crystal & system & theory & remark & total energy of the corresponding bulk phase relative to the bulk m-phase (P21/c) [meV per cation] \\
\hline
T-phase (P42/nmc) Hf0.5Zr0.5O2 (001) film with 2 layers of metal ions and vacuum on both sides & Miller indices referred to a 3.6 × 3.6 × 5.2 Å cell, alternating Hf and Zr planes, 2 H2O adsorbed per 26 Å² cell on each surface & one-shot HSE06 on r2SCAN+rVV10 orbitals and geometries & not checked against measurements & 125.5 \\
a free-standing (001) film of 4 cation layers cut from non-polar orthorhombic (Pbcn) ZrO2 & indexed on a 5.0 × 5.6 × 5.2 Å cell, bare & r2SCAN on r2SCAN+rVV10 geometries & not checked against measurements & 125.9 \\
freestanding (110)-oriented HfO2 thin film 3 cation layers thick, cut from the ferroelectric orthorhombic Pca2_1 phase & polar c axis, bare surfaces & LDA on r2SCAN+rVV10 geometries & not checked against measurements & 48.6 \\